When (Mg, Ti)-codoped w-AlN with Mg on 8.33% and Ti on 8.33% of cation sites (stress-free, Al₄₀Mg₄Ti₄N₄₈ SQS supercell, one configuration) is calculated with r2SCAN+rVV10, the effective coordination number of N is 3.9 and the mean bond length of N is 1.902 Å.
When rock salt Ga0.75Sc0.25N with La on 8.33% of the cation sites (stress-free, one quasi-random Ga32Sc12La4N48 cell) is calculated with r2SCAN+rVV10, the effective coordination number of N is 4.3 and the mean bond length of N is 2.086 Å.
When zinc blende Al0.75Sc0.25N with Ge on 18.8% of the cation sites and compensating vacancies on 6.25% of the cation sites (stress-free, one quasi-random Al24Sc12Ge9N48 cell) is calculated with r2SCAN+rVV10, the effective coordination number of N is 3.5 and the mean bond length of N is 1.918 Å.
We ran r2SCAN+rVV10 on zinc and silicon co-doped GaN, rocksalt phase, at 25% and 25% of the cation sites, respectively (stress-free, Ga₂₄Zn₁₂Si₁₂N₄₈ SQS supercell, one configuration) and found that its effective coordination number of N is 5.0 and its mean bond length of N is 2.028 Å.
When (Li, Ta)-codoped w-AlN with Li on 8.33% and Ta on 8.33% of cation sites (stress-free, Al₄₀Li₄Ta₄N₄₈ SQS supercell, one configuration) is calculated with r2SCAN+rVV10, the effective coordination number of N is 3.9 and the mean bond length of N is 1.903 Å.
We ran r2SCAN+rVV10 on B-doped layered hexagonal Al₀.₇₅Sc₀.₂₅N (8.33% of cation sites, layers held flat) (Al₃₂Sc₁₂B₄N₄₈ SQS supercell, one configuration, coherent with wurtzite (0001) at -2% biaxial strain) and found that its effective coordination number of N is 2.9 and its mean bond length of N is 1.776 Å.
When (Sr, Si)-codoped w-GaN with Sr on 4.17% and Si on 4.17% of cation sites (stress-free, Ga₄₄Sr₂Si₂N₄₈ SQS supercell, one configuration) is calculated with r2SCAN+rVV10, the effective coordination number of N is 3.8 and the mean bond length of N is 1.937 Å.
We ran r2SCAN+rVV10 on layered hexagonal AlN alloyed with Zn and Ta (8.33% and 4.17% of the cation sublattice, respectively), flat layers imposed (stress-free, Al₄₂Zn₄Ta₂N₄₈ SQS supercell, one configuration) and found that its effective coordination number of N is 4.6 and its mean bond length of N is 1.956 Å.